Computed values

DFT (PBEsol) gives MoCo (space group Pm-3m, #221) (remark: not the ground state) a heat of formation of 0.31 eV per atom. rev-vdW-DF2 predicts that AlTl (space group Cmmm, #65) (remark: doubtful: it includes the strain energy of another functional's geometry) has a heat of formation of 0.29 eV per atom. DFT (r2SCAN) predicts that Sn2CGe (space group P3m1, #156) (remark: doubtful: it includes the strain energy of another functional's geometry) has a heat of formation of 0.63 eV per atom. PET-OMat-S (machine-learned potential) gives TiPtN2 (space group R-3m, #166) a heat of formation of -0.13 eV per atom. DFT (PBE) predicts that NbVO4 (space group I41md, #109) has a heat of formation of -2.54 eV per atom. DFT (PBEsol) predicts that Ag3Mg5 (space group Amm2) has a heat of formation of -0.14 eV per atom. SCAN predicts that VTaZrSc (space group Pmm2, #25) (remark: doubtful: it includes the strain energy of another functional's geometry) has a heat of formation of 0.29 eV per atom. DFT (PBE) predicts that InGaO3 (space group R-3) has a heat of formation of -1.65 eV per atom. DFT (PBEsol) gives Nb2SeS (space group P-6m2, #187) a heat of formation of -0.89 eV per atom. rev-vdW-DF2 predicts that InBiSb2Te6 (space group R3m, #160) has a heat of formation of -0.18 eV per atom. PW91 gives Ni2Li2CS (space group P4mm, #99) (remark: doubtful: it includes the strain energy of another functional's geometry) a heat of formation of -0.25 eV per atom. DFT (PBE) gives TiWSi2 (space group Pmm2) (remark: doubtful: it includes the strain energy of another functional's geometry) a heat of formation of -0.28 eV per atom.